formula & symmetry & theory & orbital moment of Mn for c-axis magnetisation [Bohr magnetons] & Mn orbital magnetic moment (spin quantization axis along a) [Bohr magnetons] \\
\hline
Zr₅Mn & P4/mmm & r²SCAN with spin–orbit coupling & -0.015 & -0.003 \\